Simulation summary

crystal & case & functional & remark & initial mean ICOHP of intact Ru–Ru backbonds, surface Ru later bonded to 2 added H [eV] & final-state average ICOHP of the unbroken back bonds to Ru of surface Ru atoms having 2 added H neighbors [eV] \\
\hline
clean Ru(10-10) surface after uptake of 17.4 H atoms/nm² & surface area of 0.92 nm² per cell & r²SCAN+rVV10 & from a provisional projection; r2SCAN+rVV10's magnetism here may be an artefact & -1.56 & -1.48 \\